r²SCAN+rVV10 run on RuCp2 adsorbed on fluorinated bixbyite In2O3(111), with 3.4 bridging F per nm², not dissociated, surface concentration 0.56E14 cm-2 finished: deformation energy of the substrate = 0.10 eV, adsorbate deformation energy = 0.02 eV, interaction energy of the deformed adsorbate and surface = -1.38 eV, E_ads,nl (nonlocal dispersion part of the adsorption energy) = -0.53 eV
r²SCAN+rVV10 run on SiH4 on Ge(100)-(2×1) where every dimer carries one OH on one atom and one H on the other, the OH always on the same side of the row, not dissociated, surface concentration 0.78E14 cm-2 finished: deformation energy of the substrate = 0.01 eV, adsorbate deformation energy = 0.01 eV, interaction energy of the deformed adsorbate and surface = -0.33 eV, E_ads,nl (nonlocal dispersion part of the adsorption energy) = -0.17 eV, ΔZPE of adsorption = 0.05 eV, highest harmonic wavenumber of the adsorbate = 2254 1/cm
r²SCAN+rVV10 run on Al(acac)3 adsorbed on the clean Cu(111) surface, not dissociated, surface concentration 0.67E14 cm-2 finished: deformation energy of the substrate = 0.08 eV, adsorbate deformation energy = 0.67 eV, interaction energy of the deformed adsorbate and surface = -1.87 eV, E_ads,nl (nonlocal dispersion part of the adsorption energy) = -1.17 eV
r²SCAN+rVV10 run on Y(EtCp)3 adsorbed on α-cristobalite SiO2(101) with 4.9 single silanols per nm², not dissociated, surface concentration 0.61E14 cm-2 finished: deformation energy of the substrate = 0.34 eV, adsorbate deformation energy = 0.37 eV, interaction energy of the deformed adsorbate and surface = -2.05 eV, E_ads,nl (nonlocal dispersion part of the adsorption energy) = -0.68 eV